First-principles data

According to DD-PBE0 on HSE06 geometries, F on O's site next to N on O's site in hexagonal La2O3 (P-3m1) (charge -1, spin 1/2, on the O site with 6 La at a mean 2.73 Å and the O site with 4 La at a mean 2.39 Å, about Cs symmetry, nucleus: La with 1 N at 2.30 Å and 6 O at 2.38 to 2.83 Å, 6.69 Å from the atom with the most spin) (remark: hardly checked against measurements for such a metal; this charge is never the stable one; the defect's images may have set the spin's place; the orbital term is left out, and may be large; the isotropic part lacks core polarization) has a ¹³⁹La isotropic hyperfine coupling constant of 31.3 MHz and a b(¹³⁹La) (A∥ = a_iso + 2b) of -0.64 MHz.